An In atom (bonded to 5 O; 3.75 Å from the defect) at an O vacancy (charge 0; the missing O was bonded to 2 In and 2 Ga; nearest metals Ga at 1.5 Å, Ga at 1.9 Å, In at 2.4 Å, In at 2.5 Å and Zn at 3.5 Å) in amorphous multicomponent oxide with In, Ga and Zn cations in a mole ratio of 4:2:3 was studied in HSE06 on r2SCAN geometries (remark: such values missed their lab check, which had only other elements; a learned potential made the glass; it may ionize in a larger cell), where its ¹¹⁵In quadrupolar coupling constant C_Q equals -175 MHz.
Al(C2H5)2(EtCp) adsorbed on Al/Ir-terminated IrAl(110) was studied in rev-vdW-DF2, where its nearest-neighbour Al_ads–Ir_surf distance equals 2.48 Å, its shortest Al(adsorbate)–Al(surface) bond length equals 2.59 Å, its nearest-neighbour C_ads–Ir_surf distance equals 2.20 Å, its nearest-neighbour C_ads–Al_surf distance equals 2.30 Å, its longest intra-adsorbate Al-C bond length equals 2.41 Å and its longest carbon-carbon bond length in the adsorbate equals 1.54 Å.
A tungsten-for-gallium substitution (W$_{\mathrm{Ga}}$) in ZB GaAs (defect density 1e20 cm-3, +1 charge state, 2 unpaired spins, electron-phonon scattering not included) was studied in r2SCAN + T-matrix and Boltzmann transport (remark: this method missed its lab check on dopants that give free carriers; the defect's scattering is probably a little low; leaves out scattering by the defect's spin or reorientation), where its average phonon-defect scattering rate at 0.5 THz equals 0.044 ns⁻¹, its average phonon-defect scattering rate at 1 THz equals 0.94 ns⁻¹, its average phonon-defect scattering rate at 1.5 THz equals 9.3 ns⁻¹, its average phonon-defect scattering rate at 2 THz equals 46 ns⁻¹, its average phonon-defect scattering rate at 3 THz equals 33 ns⁻¹ and its average phonon-defect scattering rate at 4 THz equals 22 ns⁻¹.
the electron-attachment-induced cleavage of vapor-phase SiH$_3$(SH) into neutral SiH$_2$(SH) and the atomic hydrogen anion was studied in PBE0-D3(BJ)//ωB97X-D3(BJ) (remark: not checked against measurements), where its thermodynamic threshold energy at 0 K equals 3.02 eV.
An O atom (neighbours Ga at 1.90 Å (which has 4 O), In at 2.06 Å (4 O), In at 2.14 Å (6 O); 2.94 Å from the defect) at an O vacancy holding one H (charge +1; as H on metal; the missing O was bonded to 1 In, 1 Ga and 1 Zn; nearest metals Ga at 1.8 Å, In at 2.3 Å, Zn at 2.6 Å, Ga at 3.3 Å and Zn at 3.5 Å) in amorphous In-Ga-Zn oxide (In:Ga:Zn = 2:1:1) was studied in DFT (r2SCAN) (remark: such values missed their lab check; a learned potential made the glass), where its oxygen-17 quadrupolar coupling C_Q equals 5.01 MHz and its electric field gradient asymmetry parameter equals 0.68.
Within r2SCAN ΔSCF on r2SCAN+rVV10 geometries, an F atom (in F4S; bonded to S; F-S 1.55 Å; one of 2 alike) of reacted SF6 (split into F4S (on Co) and 2 × F (on Co)) on bare (0001)-oriented cobalt surface (adsorption density 1.19 nm⁻²) (remark: not checked against measurements; other products may be lower; a charge-transfer final state, so the main line may lie higher) is found to have a F 1s binding energy shift relative to F bonded to S in gas-phase SF$_6$ (work function of the adsorbate-free surface added) of -2.62 eV and a final-state contribution to the F 1s core-level shift relative to F bonded to S in gas-phase SF$_6$, with the work function of the adsorbate-free surface added of -3.60 eV.
Within PBEsol ΔSCF on HSE06 geometries, the mean line of the regular Si atoms inside the amorphous SiO2 in a stack of nitrided SiO2 on Si(001) (remark: one small model of the interface; the frozen core made Si's shifts 12% too large in test molecules; includes this model's interface dipole) is found to have a silicon 2p binding energy minus its average over the interior of the Si layer of 3.76 eV.
The reaction N-H* + AlMe3 → N-AlMe2* + CH4 (first ligand exchange) on AlN(10-10), with one NH2 on each top Al and one H on each top N (0.93 nm² cell) was studied in HSE06-D3(BJ)//r2SCAN+rVV10 (remark: not checked against measurements), where its adsorption energy prior to reaction, negative for binding equals -1.54 eV and its overall reaction energy at the best site found, separated reactants to separated products equals -2.70 eV.
Within r2SCAN+rVV10, a free-standing (11-20) film of 6 cation layers cut from α (corundum, R-3c) Ga2O3 (indexed on a 5.0 × 5.0 × 13.4 Å cell, bare) (remark: not checked against measurements; the k-mesh can miss a band edge) is found to have a mean electron affinity χ of the two faces, referenced to the bulk conduction band minimum of 4.87 eV.
surface decomposition of SiBrI$_3$* to SiI$_3$* + Br* on the Si termination of tetragonal-phase WSi$_2$(112) was studied in rev-vdW-DF2 (remark: the barrier may be far too high, as the path may not begin at the reactant's lowest pose; the saddle is mainly another motion than the bond's breaking; further bonds break past the saddle), where its transition-state Br–Si bond length for the bond being broken equals 2.41 Å, its magnitude of the imaginary vibrational wavenumber at the saddle point, slab kept rigid equals 29 cm-1, its net Bader charge of the adsorbate at the transition state equals -0.85 e and its zero-point vibrational energy correction to the forward reaction barrier equals 0.00 eV.
Within ωB97X-D3(BJ), gaseous HfHF3⁻ (doublet, anion of: trifluorohydridohafnium) is found to have a R_Hf–H of 1.922 Å, a shortest Hf–F bond length (central atom to ligand) of 1.966 Å, a longest centre–ligand distance r$_{max}$(Hf–F) of 1.982 Å, a minimum F-Hf-F angle of 97 deg, a maximum F–Hf–F valence angle of 160 deg and a smallest fluorine–hafnium–hydrogen angle of 90 deg.
The reaction ScI2* + F* + HI(g) → ScI3* + HF(g) at a top Sc atom (originally bonded to 5 F) on ScF$_3$(100) slab at its fivefold-coordinated site (1.62 nm² surface cell) was studied in RPBE//r2SCAN+rVV10 (remark: not checked against measurements; a state may be metastable), where its reaction energy for uptake of the ligand equals 1.45 eV.